First-principles data

formula & symmetry & case & experiment & functional & remark & result \\
\hline
CaLaGa4 & F-43m & - & - & PBEsol+D3(BJ) & - & electronic DOS in a window of about ±0.2 eV centered on the Fermi energy 0.564 states/eV per atom \\
MgZrPt4Ga2 & Amm2 & biaxially strained by +3% in the (001) plane, cell otherwise fixed & - & r²SCAN & - & electronic DOS in a window of about ±0.2 eV centered on the Fermi energy 0.348 states/eV per atom; average in-plane normal stress (+ tensile, − compressive) 9.623 GPa \\
SrCu2O3 & Cmmm & uniaxial strain ε = -3% along [001] & - & GGA-PBEsol & - & electronic DOS in a window of about ±0.2 eV centered on the Fermi energy 0.314 states/eV per atom; energy relative to the unstrained structure 4.149 meV atom⁻¹; uniaxial normal stress (compression negative) -3.092 GPa \\
MnPtPdAl & F-43m & external pressure of 4 GPa & - & LDA & - & electronic DOS in a window of about ±0.2 eV centered on the Fermi energy 0.523 states/eV per atom; Fermi-surface average of v_F 5.562 10⁵ m/s; near-E_F spin polarization -24.92 %; maximum site-projected spin moment 3.539 μB \\
ScNi4In & F-43m & - & - & GGA-PBEsol & - & electronic DOS in a window of about ±0.2 eV centered on the Fermi energy 0.734 states/eV per atom \\
Ni3GeS4 & Pmm2 & - & - & r2SCAN+rVV10 & - & electronic DOS in a window of about ±0.2 eV centered on the Fermi energy 0.720 states/eV per atom \\
rutile VO2 & P42/mnm & +2.4% uniaxial strain along [110], other dimensions held & - & vdW-DF-cx & - & electronic DOS in a window of about ±0.2 eV centered on the Fermi energy 0.530 states/eV per atom; near-E_F spin polarization 94.39 %; maximum site-projected spin moment 1.056 μB \\
PbCdSe2 & P4/mmm & using the PbHgSe2 cell parameters & - & TASK & - & electronic DOS in a window of about ±0.2 eV centered on the Fermi energy 0.312 states/eV per atom \\
FeAlSi2 & Cmcm & uniaxial strain ε = +3% along [001] & - & GGA-PBEsol & - & electronic DOS in a window of about ±0.2 eV centered on the Fermi energy 0.383 states/eV per atom; energy relative to the unstrained structure 8.084 meV atom⁻¹; uniaxial normal stress (compression negative) 6.673 GPa \\
BaPd2Cd & Pmmn & - & - & r²SCAN & - & electronic DOS in a window of about ±0.2 eV centered on the Fermi energy 0.379 states/eV per atom \\
VFeIrNi & Pmmm & +0.5% biaxial strain in the (001) plane & - & GGA-PBEsol & doubtful & electronic DOS in a window of about ±0.2 eV centered on the Fermi energy 0.597 states/eV per atom; Fermi-surface average of v_F 3.246 10⁵ m/s; near-E_F spin polarization -45.47 %; maximum site-projected spin moment 2.102 μB; energy relative to the unstrained structure 0.604 meV atom⁻¹; average in-plane normal stress (+ tensile, − compressive) 1.792 GPa \\
hcp Al & - & - & Al (Fm-3m): shear modulus = 25 GPa, Young's modulus = 70 GPa (thin rod), Poisson's ratio = 0.34 (pure, soft) & HSE & - & electronic DOS in a window of about ±0.2 eV centered on the Fermi energy 0.372 states/eV per atom; Fermi-surface average of v_F 16.55 10⁵ m/s; Voigt–Reuss–Hill shear modulus 22.06 GPa; VRH Young's modulus 60.56 GPa; ΔE (vs. Pm-3n phase) -42.45 meV atom⁻¹; Voigt-Reuss-Hill Poisson ratio ν_VRH 0.373 \\
Sr2ZnBN3 & P4/mmm & - & - & r²SCAN & - & electronic DOS in a window of about ±0.2 eV centered on the Fermi energy 0.072 states/eV per atom \\
BiTe & Fm-3m & - & - & BEEF-vdW & - & electronic DOS in a window of about ±0.2 eV centered on the Fermi energy 0.871 states/eV per atom; Voigt–Reuss–Hill shear modulus 8.69 GPa; VRH Young's modulus 24.40 GPa; C11 95.33 GPa; C12 16.14 GPa; C44 0.68 GPa \\
Ta2Cr & I4/mmm & - & - & LDA & - & electronic DOS in a window of about ±0.2 eV centered on the Fermi energy 1.162 states/eV per atom; Fermi-surface average of v_F 3.809 10⁵ m/s \\
Ir5Ge2Si3 & P2/m & at 4.5 GPa & - & revTPSS & - & electronic DOS in a window of about ±0.2 eV centered on the Fermi energy 0.343 states/eV per atom \\
TaTi3C2Ge2 & Pmm2 & +1.6% uniaxial strain along [001], other dimensions held & - & GGA-PBEsol & doubtful: the average over energy may be far from the value at the Fermi level itself, and can even change the other way & electronic DOS in a window of about ±0.2 eV centered on the Fermi energy 0.583 states/eV per atom \\
ZrAgF6 & Fm-3m & - & - & MVS & - & electronic DOS in a window of about ±0.2 eV centered on the Fermi energy 0.747 states/eV per atom \\
CoCu2Al4 & C2/m & biaxially strained by +3% in the (001) plane, cell otherwise fixed & - & HSE & - & electronic DOS in a window of about ±0.2 eV centered on the Fermi energy 0.337 states/eV per atom \\
BaAg2Ga3 & P6/mmm & - & - & HSE & doubtful: the k-mesh, or the interpolation on it, may be too coarse & electronic DOS in a window of about ±0.2 eV centered on the Fermi energy 0.336 states/eV per atom \\
ZnBi2 & P-3m1 & +3.6% shear strain between [1-100] and [0001] & - & TPSS & doubtful: the cells may differ in a second way, such as a distortion that only some of them made, so their differences needn't come from the stated change & electronic DOS in a window of about ±0.2 eV centered on the Fermi energy 0.411 states/eV per atom \\
Co3Pt2Cu & C2/m & -1.5% biaxial strain in the (001) plane & - & r²SCAN & - & electronic DOS in a window of about ±0.2 eV centered on the Fermi energy 0.641 states/eV per atom; near-E_F spin polarization -56.12 %; maximum site-projected spin moment 2.015 μB; energy relative to the unstrained structure 6.107 meV atom⁻¹; average in-plane normal stress (+ tensile, − compressive) -5.127 GPa \\
CaLaNi4As4 & P4/mmm & - & - & GGA-PBEsol & - & electronic DOS in a window of about ±0.2 eV centered on the Fermi energy 0.474 states/eV per atom \\
ScNb2In3 & Cmmm & - & - & MGGAC & - & electronic DOS in a window of about ±0.2 eV centered on the Fermi energy 0.489 states/eV per atom \\
Ta3NbW2Ag2 & Pmm2 & - & - & MS-B86bl & - & electronic DOS in a window of about ±0.2 eV centered on the Fermi energy 0.848 states/eV per atom \\
ScSi2 & I41/amd & - & - & GGA-PBEsol & - & electronic DOS in a window of about ±0.2 eV centered on the Fermi energy 0.401 states/eV per atom \\
YPd2Zn3 & P6/mmm & - & - & HSE12s+SOC & - & electronic DOS in a window of about ±0.2 eV centered on the Fermi energy 0.496 states/eV per atom \\
In2Ga2AsSb3 & P4mm & - & - & MS-B86bl & - & electronic DOS in a window of about ±0.2 eV centered on the Fermi energy 0.575 states/eV per atom \\
Fe2In3 & P-3m1 & - & - & r²SCAN & - & electronic DOS in a window of about ±0.2 eV centered on the Fermi energy 0.334 states/eV per atom; near-E_F spin polarization -34.13 %; maximum site-projected spin moment 2.718 μB \\
Pd8Ge & I4/mmm & - & - & mBEEF & - & electronic DOS in a window of about ±0.2 eV centered on the Fermi energy 1.062 states/eV per atom \\
TiNbAs & P4/nmm & using the TiNbSb cell parameters & - & AM05 & - & electronic DOS in a window of about ±0.2 eV centered on the Fermi energy 0.764 states/eV per atom \\
HfSe & P63/mmc & - & - & WC & - & electronic DOS in a window of about ±0.2 eV centered on the Fermi energy 0.308 states/eV per atom \\